Computed values

SnCuAg in F-43m / r2SCAN meta-GGA / unit cell dimension a 6.125 Å
Zr5In in Cmmm, (010) surface, 13.6 Å film / DFT (PBEsol) / electron work function 4.01 eV
Pt3Fe2 (100) in Fdd2, 9.2-Å-thick slab / r2SCAN+rVV10 / magnetic moment per atom 1.55 μB per atom
CuZr4Se4S4 in F-43m / DFT (PBEsol) / Poisson's ratio (Hill) 0.303 / speed of sound (longitudinal, polycrystalline) 4.616 km/s / S-wave velocity of the polycrystalline material 2.455 km/s / Debye characteristic temperature from elastic data 293.3 K
Ga4Mg2Ca3 in C2/m, neutral H interstitial defect, 27-site supercell, all Δμ = 0 relative to the elemental phases / HSE06 hybrid DFT (remark: doubtful: it includes the strain energy of another functional's geometry) / E_form -0.29 eV
BiBa5SbO2 in Cm / r2SCAN meta-GGA / electron band mass 0.81 m_e
AlAg (001) in Fd-3m, 6.0-Å-thick slab / HISS (remark: doubtful: it includes the strain energy of another functional's geometry) / surface energy γ 1.03 J m⁻²
Ni4Pd4Rh (100) in I4/mmm, 7.9-Å-thick slab / DFT (PBEsol) / surface energy γ 2.14 J m⁻²
Sr2AsI, (11-20) film, about 9 Å thick (on the ordered crystal's own axes), with Sb for the outermost As / HSE06 hybrid DFT / VBM depth below vacuum 4.04 eV
PtBaGe3 in I4mm, Ga substituting for Ge (5-fold site), 1 out of 15 / r2SCAN meta-GGA / density of states N(E) averaged over approximately E_F ± 0.4 eV 0.331 states/eV per atom
Zn2YbAs2 in P-3m1, neutral As monovacancy, 30-site supercell, all Δμ = 0 relative to the elemental phases / HSE06 hybrid DFT (remark: doubtful: it includes the strain energy of another functional's geometry) / E_form 3.85 eV
Mn2La3N5 in Immm / HISS (remark: not the ground state) / computed E_g 0.00 eV